optB88-vdW run on rhombohedral CrTiCN (space group R3m, no. 160) finished: magnetic moment = 0.4 μB/atom
DFT-r2SCAN run on orthorhombic ordered Sr0.75Ca0.25Se (space group Cmmm, no. 65), under biaxial strain of -0.8% in the (001) plane finished: calculated energy band gap = 2.6 eV